{"compound": "NaZnP", "space_group": "P4/nmm, #129", "method": "r²SCAN", "mean force-constant self-term for Na [N/m]": 34, "mean force-constant self-term for Zn [N/m]": 81, "mean force-constant self-term for P [N/m]": 113}
{"compound": "Pd25Ge9", "space_group": "P-3, #147", "system": "absolute temperature 300 K", "method": "r²SCAN", "remark": "metallic, and in good metals electrons carry most of the heat; the lattice part leaves out scattering by electrons, so may be too high", "lattice contribution to the thermal conductivity [W m⁻¹ K⁻¹]": 0.78, "κ_lat without phonon-isotope scattering [W m⁻¹ K⁻¹]": 0.78, "lattice thermal conductivity κ_L for 100 nm grains [W m⁻¹ K⁻¹]": 0.76, "phonon thermal diffusivity [mm²/s]": 0.29, "isochoric volumetric heat capacity [MJ/(m³ K)]": 2.67, "heat-capacity-weighted relative anharmonic linewidth (% of phonon frequency)": 7.0}
{"compound": "hexagonal delafossite AgFeO2", "method": "r2SCAN+U", "root-mean-square displacement of silver along the c axis at 298 K [Å]": 0.069, "rms vibrational amplitude of silver in a direction perpendicular to c at 298 K [Å]": 0.105, "root-mean-square displacement of iron along the c axis at 298 K [Å]": 0.082, "rms vibrational amplitude of iron in a direction perpendicular to c at 298 K [Å]": 0.068, "root-mean-square displacement of oxygen along the c axis at 298 K [Å]": 0.073, "rms vibrational amplitude of oxygen in a direction perpendicular to c at 298 K [Å]": 0.079}
{"compound": "Rb2UO4", "space_group": "I4/mmm, #139", "system": "absolute temperature 300 K", "method": "r²SCAN", "wavenumber below which modes carry 50% of the heat in a polycrystal with 100 nm grains [cm⁻¹]": 82, "wavenumber below which modes carry 90% of the heat in a polycrystal with 100 nm grains [cm⁻¹]": 412}